Compound  Case  Method  Remark  Result
amorphous SiO$_{2}$ surface model (OH coverage = 4.1 nm⁻²)  band of the skeletal bend at CH bonded to two C and Ru (mixed with the bend of CH bonded to two C and Ru; skeletal bend at Ru bonded to five C and two O; one mode per cell) at the reacting site before the step O-H* + O-Ru(C5H5)* → (O)2Ru* + CpH (earlier: RuCp2 binds at O-H and loses Cp as CpH), A$_{cell}$ = 1.5 nm²  rev-vdW-DF2  such values missed their lab check in r2SCAN+rVV10; one small patch, and a learned potential made the glass  ω$_{harm}$ 801 1/cm
SiH$_{3}$I(ads) → SiH$_{3}$(ads) + I(ads) on C54-TiSi$_{2}$(131) (Si/Ti termination, a < b < c)  -  RPBE//rev-vdW-DF2  it probably has a faster way to split; no saddle, as the path falls straight to the products  barrier along the proposed path, relative to the adsorbed reactant 0.08 eV; maximum energy along the proposed reaction path, relative to the gas-phase reactant -0.72 eV
hydroxylated monoclinic HfO2(001), with 7.6 bridging OH per nm²  band of the bend of OH bonded to two Hf (the highest in wavenumber of 3 such; 3 modes per cell) at the reacting site before the step O-H* + MoO2Cl2 → O-MoO2Cl* + HCl, 1.1 nm² cell  PBEsol  not checked against measurements  surface-normal component of the infrared intensity per cell 1.9 km/mol
oxygen vacancy in amorphous In–Ga–Sn–O (In:Ga:Sn = 1:1:1)  site average  HISS  a learned potential made the glass; not checked against measurements; some of its traps are shallow in r2SCAN, and may ionise in a larger cell  E$_{CBM}$ - E(+2/0) -0.06 eV; depth of the ε(+2/0) transition level below the CBM, after any downhill hop at each charge -0.09 eV; +2/0 transition level below the conduction band, with both charges kept at one site 0.12 eV